Calculated properties

Mo2SeS3 (P3m1) by r2SCAN+rVV10 -> E_f -0.93 eV atom⁻¹
Ca3Si2P4 (P21/c), K on Ca's site by a hydrogen-like model (on r2SCAN's band mass) (remark: a hydrogen-like estimate) -> ionization energy of the deepest defect level, measured from the nearer band edge 0.05 eV, E_A − E_V of the dopant 0.05 eV
orthorhombic Sc2PtSi3 (Fmmm) by r2SCAN -> theoretical density 5.89 g/cm3, formation energy ΔE_cp relative to the most competing phases 20 meV per atom, atomisation energy per atom 5.54 eV atom⁻¹, N(E_F) 0.47 per eV per atom
InSiS3 (P-31m) by optB86b-vdW -> theoretical density 3.63 g/cm3, formation energy ΔE_cp relative to the most competing phases 2 meV per atom